Ti3Ru (#71) by DFT (r2SCAN) => EFG tensor eigenvalue V_zz for Ru 4.63 ×10²¹ V/m², Ru-site field-gradient asymmetry parameter 0.76, magnitude of the Ru quadrupole coupling constant 51.5 MHz, highest ν_NQR(Ru) 14.2 MHz
Ta3Al (Cmcm) by DFT (r2SCAN) => EFG tensor eigenvalue V_zz for Al -0.60 ×10²¹ V/m², Al-site field-gradient asymmetry parameter 0.70, magnitude of the Al quadrupole coupling constant 2.11 MHz, highest ν_NQR(Al) 0.586 MHz
Sr6Bi2PN (#14) by r²SCAN+rVV10 => EFG tensor eigenvalue V_zz for N -0.27 ×10²¹ V/m², N-site field-gradient asymmetry parameter 0.88, magnitude of the N quadrupole coupling constant 0.133 MHz, highest ν_NQR(N) 0.128 MHz
Fr2ReCl6 (#225) by r²SCAN+rVV10 => EFG tensor eigenvalue V_zz for Fr 0.091 ×10²¹ V/m², Fr-site field-gradient asymmetry parameter 0.00, EFG tensor eigenvalue V_zz for Cl 14.7 ×10²¹ V/m², Cl-site field-gradient asymmetry parameter 0.00, magnitude of the Cl quadrupole coupling constant 29.0 MHz, highest ν_NQR(Cl) 14.5 MHz